tetragonal Bi<sub>2</sub>Pd (I4/mmm) | r²SCAN (remark: doubtful: it includes the strain energy of another functional's geometry) | ΔH<sub>f</sub>: -0.15 eV atom⁻¹
wurtzite HgTe | PBEsol (remark: doubtful) | ΔH<sub>f</sub>: -0.16 eV atom⁻¹ [observed: HgTe (F-43m): formation enthalpy = -7.6 kcal/mol (298 K)]